r2SCAN meta-GGA run on HfTiGa2 (space group P4/mmm), W substituting for Hf, 1 in 8 finished: unit-cell parameter a = 4.061 Å, c lattice constant = 4.020 Å, mean dopant–neighbour distance over the 12 closest atoms = 2.800 Å, volumetric strain based on volume per atom = -1.323 %